Simulation summary

At the r²SCAN level, F6NaRu [R-3] shows a Ru–F nearest-neighbor distance of 1.87 Å and a Na–F nearest-neighbor distance of 2.28 Å.

At the r²SCAN level, Mg2N4NbTi [P2/m] shows a Ti–N nearest-neighbor distance of 2.11 Å, a Nb–N nearest-neighbor distance of 2.12 Å and a Mg–N nearest-neighbor distance of 2.19 Å.

According to r²SCAN, HfPtZn [Cmcm] has a shortest Zn–Zn bond length of 2.62 Å, a Pt–Zn nearest-neighbor distance of 2.71 Å and a Hf–Pt nearest-neighbor distance of 2.75 Å.

At the r²SCAN level, AgIrZr4 [P4/mmm] shows a Zr–Ir nearest-neighbor distance of 2.85 Å and a Zr–Ag nearest-neighbor distance of 3.02 Å.